formula & symmetry & functional & remark & formation energy per atom [eV atom⁻¹] \\
\hline
A15 GaNb₃ & - & HSE06 & doubtful: it includes the strain energy of another functional's geometry & -0.3 \\
InPtSr & No. 189 & PBEsol & - & -0.7 \\
BaGeMg & No. 198 & HSE06 & - & -0.5 \\
SnTa₂W & No. 40 & MACE-MPA-0 (machine-learned potential) & - & 0.0 \\